DFT results

Q: What does HSE give for V_O near the a-HfO<sub>2</sub>/a-In<sub>2</sub>O<sub>3</sub> interface (at a depth of 6.5 Å in amorphous In<sub>2</sub>O<sub>3</sub> from interface 2, 4-fold coordinated by In) (remark: one site in one model; shallow levels aren't counted; a lower structure may be missing)?
A: The q for E<sub>VBM</sub> ≤ E<sub>F</sub> ≤ E<sub>CBM</sub> in a-In<sub>2</sub>O<sub>3</sub> is 2 e.